DFT results

PBE0-D3(BJ)//ωB97X-D3(BJ) predicts that dissociative electron ionisation of an isolated CFClI molecule into CFI⁺, atomic chlorine and 2 outgoing electrons (remark: not checked against measurements) has a thermochemical threshold E$_{th}$(0 K) of 12.11 eV.
transition-state theory on ωB97M-V//r2SCAN+rVV10 gives the reaction O-H* + Hf(NMe2)4 → O-Hf(NMe2)3* + HNMe2 (Hf(NMe2)4 = tetrakis(dimethylamido)hafnium) at a full inhibitor layer of trichloro(propyl)silane (bound by Si(nPr)Cl3 + H* → SiC3H7Cl2* + HCl; 2.5 per nm²), less one molecule per cell, on a-HfO$_2$ with an OH site density of 6.7 sites/nm² (1.19 nm² slab cell, gas phase at 10 Pa) (remark: not checked against measurements; a surface atom is drawn up, over an unknown barrier; from a constrained structure, not a true saddle; one patch of a glass that a learned potential made; the top may be a constrained point on the way into the layer; with estimated vibrations) a log10 of the net rate per site in s⁻¹ at 150 °C, ignoring competing reactions of -8.0, a log10 of the net rate per site in s⁻¹ at 250 °C, ignoring competing reactions of -7.5 and a log10 of the net rate per site in s⁻¹ at 350 °C, ignoring competing reactions of -7.1.
transition-state theory on rev-vdW-DF2//r2SCAN+rVV10 gives the reaction O-H* + MoCl5 → O-MoCl4* + HCl at a full inhibitor layer of acetylacetone (enol) (bound by Hacac + OH* → C5H7O2* + H2O; 3.0 per nm²), less one molecule per cell, on hydroxylated m-ZrO$_2$(-111), bridging OH coverage 4.5 nm⁻² (1.33 nm² slab cell, gas phase at 10 Pa) (remark: not checked against measurements; from a constrained structure, not a true saddle; the reference layer relaxed to a lower form; the top may be a constrained point on the way into the layer; with estimated vibrations) an Arrhenius activation energy at 400 °C, relative to the adsorbed state of 0.59 eV, a log10(k/s⁻¹) from the adsorbed state at 400 °C of 6.8, a common logarithm of the rate coefficient for the reverse process (per second) at 400 °C of 4.7 and a log10 of the reactive uptake coefficient at 400 °C of -5.8.
optB88-vdW on rev-vdW-DF2 geometries predicts that an ordered monolayer of the amine C18H39N (R-NH2 → RNH2*, R = octadecyl) on bare W(110) substrate (molecular coverage 4.72 nm⁻², 1 per periodic cell) (remark: this kind of calculation missed its lab check; such changes were mostly too negative; noisy by about 0.05 eV) has a work function change upon coating of -2.93 eV.
HISS predicts that interstitial F in non-crystalline In-Zn oxide of metal ratio In:Zn = 1:3 (fluoride site at q = -1, F–Zn bond lengths 1.96 and 2.31 Å, Fermi level at the CBM, referenced to ½F$_2$) (remark: a learned potential made the glass; not checked against measurements; one site in one model) has a charged-state formation energy (q = -1) of -3.17 eV.
HSE06 on r2SCAN geometries gives the I2 stacking fault on (0001) in gallium nitride (GaN) (#186) (3% tensile strain normal to the plane, including the work done against the constant normal stress) (remark: not checked against measurements) a fault energy per unit area of 57.6 mJ/m².
ωB97M-V//ωB97X-D3(BJ) gives anion fragmentation (Ni(O$_2$CH)$_2$⁻ → Ni(O$_2$CH) + O$_2$CH⁻, gas phase) (remark: not checked against measurements) an energy change on dissociation at 0 K of 2.63 eV.
r2SCAN meta-GGA predicts that an O atom (bonded to 2 In and 1 Ga; 3.78 Å from the defect) at an O vacancy holding two H (charge 0; as two H on metals; the missing O was bonded to 2 In and 1 Ga; nearest metals Ga at 1.9 Å, In at 2.1 Å, In at 2.2 Å, Ga at 3.6 Å and In at 3.7 Å) in amorphous In-Ga-O with In:Ga = 1:1 (remark: such values missed their lab check; a learned potential made the glass; the sign means little, as η is near 1) has an electric quadrupole coupling constant C_Q of the O-17 nucleus of 2.43 MHz and an EFG asymmetry parameter η of 0.96.
HSE06-D3(BJ) on r2SCAN+rVV10 geometries predicts that a bilayer of α-In2Se3 (fourfold side up) on α-In2Se3 (fourfold side down) sliding from AbBcA BaCcB to AbBcA CbAaC stacking (at +4% biaxial strain, sites lettered from the bottom, anions in capitals) (remark: not checked against measurements) has a change in the vacuum-to-vacuum electric potential difference, top minus bottom of -8.0 mV and an out-of-plane 2D switchable polarisation (magnitude of ΔP$_z$/2) of 0.036 pC/m.
DD-RSH-CAM gives carbon in an interstitial position ($\mathrm{C_{i}}$) in alpha-silicon nitride (#159) (remark: a lower state may be missing; this method missed its lab check) a (−1/−2) defect level above the top of the valence band of 3.99 eV and a (−1/−2) defect level below the bottom of the conduction band of 3.26 eV.
RPBE on r2SCAN geometries predicts that platinum interstitial in amorphous Ti$_{42}$C$_{17}$N$_{41}$ (atom relaxed after insertion at the largest voids, unweighted mean over sites) (remark: the same calculation in r2SCAN missed its lab check; a learned potential made the glass; the glass settled further at some sites; some hops end in hardly any well; single hops understate the barrier to diffusion) has a lowest hopping barrier (single jump) of 0.97 eV and an E$_{sol}$ at the saddle point of the easiest hop, referenced to bulk Pt of 1.60 eV.
RPBE//rev-vdW-DF2 predicts that a (201)-oriented surface of nickel monosilicide (NiSi) (#62) (outer planes as cut: Ni/Si/Ni/Si at depths of 0.0/0.1/0.3/0.6 Å, axes: 5.2 × 3.4 × 5.6 Å) (remark: not checked against measurements) has a surface energy per unit area of 1.8 J/m^2.
HSE06 ΔSCF on r2SCAN geometries gives an O atom (neighbours Ga at 1.82 Å (which has 4 O), Zn at 1.94 Å (3 O), Zn at 1.96 Å (4 O); 2.62 Å from the defect) at interstitial H (charge -1; as H on metal; nearest metals Zn at 1.7 Å, Zn at 1.8 Å, Zn at 2.9 Å, In at 3.0 Å and Ga at 3.6 Å) in low-density a-InGaZnO$_4$ (ρ = 5.24 g/cm³) (remark: not checked against measurements; a learned potential made the glass; usually not the lowest form at this charge; includes a lasting rearrangement of the glass; without the cell's charged background, about 0.2 eV higher per unit of positive charge) an oxygen 1s core-level binding energy minus its mean value in the film without defects of -0.77 eV.
ωB97M-V//r2SCAN+rVV10 predicts that the reaction Al(py)2* + 3 F* → Al vacancy + AlF3(py)2(g) (py = pyridine) at a top Al atom (originally bonded to 4 F and 2 O) on a-AlOF (surface: rebuilt, cell area: 1.39 nm²) (remark: not checked against measurements; a state may be metastable; crowded by its periodic images; one site of one small amorphous model) has an etch product desorption energy of 3.38 eV.
r2SCAN+rVV10 predicts that hafnium-doped wurtzite Al$_{0.75}$Sc$_{0.25}$N (6.25% of the cation sites) with 2.08% compensating cation vacancies (σ = 0, single SQS configuration, Al$_{32}$Sc$_{12}$Hf$_3$N$_{48}$) (remark: this method missed its lab check) has an ordinary component of the high-frequency dielectric tensor, E ⊥ c of 4.99 and an ε$_{zz}$^∞ (z ∥ c) of 5.28.
DFT (PBEsol) predicts that layered hexagonal (held flat) GaN with B on 16.7% of the cation sites (clamped to the wurtzite phase's (0001) plane at +1% biaxial strain, one quasi-random Ga40B8N48 cell) (remark: not checked against measurements) has a total energy relative to the wurtzite-structure film of 388.9 meV per formula unit.